Formula; Space group; Functional; Conduction-band density-of-states effective mass [m0]; Effective density of states for electrons at T = 300 K [cm⁻³]; Energy separation to the next conduction band [eV]; Valence-band hole effective mass [m0]; Hole density-of-states effective mass [m0]; Nv at 300 K [cm⁻³]
trigonal KLiHfCl6; P-31c, #163; r²SCAN+rVV10; 17; 1.8e+21; 0.00; 15; 24; 3e+21